We ran detailed balance with unit sticking on RPBE//rev-vdW-DF2 on surface-bound CH3CHCH2 on aluminum-terminated NiAl(100) (remark: the same calculation in rev-vdW-DF2 missed its lab check on binding energies) and found that its log10 of the thermal desorption rate constant k_des in s⁻¹ at 200 °C is 7.2, its log10 of the thermal desorption rate constant k_des in s⁻¹ at 300 °C is 9.0 and its log10 of the thermal desorption rate constant k_des in s⁻¹ at 400 °C is 10.2.